Simulation summary

NaCl-type GaSb | HSEsol+SOC | density of states within about 0.2 eV of the Fermi level 0.416 states/eV per atom | mean Fermi velocity 13.07 10⁵ m/s
Mg7Se5Te2 (R3m), -1% uniaxial strain along [11-20] | PBEsol | hole mass (harmonic mean over directions) 0.501 m_e | energy relative to the unstrained cell 0.374 meV/atom | uniaxial stress, positive in tension -0.415 GPa